First-principles data

## Ga7P6Sb (space group Cm)
PBEsol results
E_f: -0.3 eV atom⁻¹

## Ti2Fe3Co2 (space group Cm)
MACE-MPA-0 (machine-learned potential) results
E_f: -0.1 eV atom⁻¹

## CBr2S4 (space group Pna21)
HSE06 results
remark: doubtful: it includes the strain energy of another functional's geometry
E_f: 0.1 eV atom⁻¹

## Hf6Ga2C (space group P4/mmm)
r2SCAN-L results
remark: doubtful: it includes the strain energy of another functional's geometry
E_f: -0.4 eV atom⁻¹

## AlSbSe2Te (space group P3m1)
RPA@r2SCAN results
E_f: -0.5 eV atom⁻¹

## WTiNb2O8 (space group Cm)
r2SCAN results
E_f: -2.7 eV atom⁻¹

## ScCoZn (space group Imma)
r2SCAN results
E_f: -0.3 eV atom⁻¹

## Ca3AsBrCl2 (space group P4/mmm)
revTPSS results
E_f: -2.0 eV atom⁻¹

## Zr3TiPt4Pd8 (space group I4/mmm)
HSE06 results
E_f: -1.0 eV atom⁻¹

## CdIn7 (space group Fm-3m)
HSE06 results
remark: doubtful: it includes the strain energy of another functional's geometry
E_f: 0.0 eV atom⁻¹

## SnSi3C2Ge2 (space group Cm)
WC results
remark: doubtful: it includes the strain energy of another functional's geometry
E_f: 0.3 eV atom⁻¹

## HfTiCl6 (space group Fm-3m)
r2SCAN results
E_f: -1.9 eV atom⁻¹

## CoAu2CuBi2 (space group C2/m)
SOGGA results
remark: doubtful: it includes the strain energy of another functional's geometry
E_f: 0.1 eV atom⁻¹

## Y2Mn3CoPb4 (space group P-4m2)
PET-OMat-S (machine-learned potential) results
remark: not the ground state
E_f: 0.1 eV atom⁻¹

## Ir3Rh3Pt2Al8 (space group Fmm2), Fmm2 order with 57% unlike pairs
PBEsol results
E_f: -1.0 eV atom⁻¹

## Rb2ScSbS4 (space group P2/m)
HSE06 results
E_f: -1.3 eV atom⁻¹

## TaO2 (tantalum dioxide) (space group Fm-3m)
PBEsol results
E_f: -2.4 eV atom⁻¹

## Sn5Ge10Si (space group P3m1)
AM05 results
remark: doubtful: it includes the strain energy of another functional's geometry
E_f: 0.1 eV atom⁻¹

## Zr3Cu4SiGe (space group P-6)
HSE06 results
remark: doubtful: it includes the strain energy of another functional's geometry
E_f: -0.5 eV atom⁻¹

## MgLi2SiS2Se2 (space group C2)
LDA results
E_f: -1.2 eV atom⁻¹

## ZnGa2AsPO7 (space group R3)
r2SCAN results
E_f: -1.7 eV atom⁻¹

## PbZn2O3 (space group Immm)
HSE06 results
E_f: -1.2 eV atom⁻¹

## Ca3CdZn2N2As2 (space group Pm)
r2SCAN results
E_f: -0.8 eV atom⁻¹

## Sr3PbH2 (space group Cmcm)
PBEsol results
E_f: -0.6 eV atom⁻¹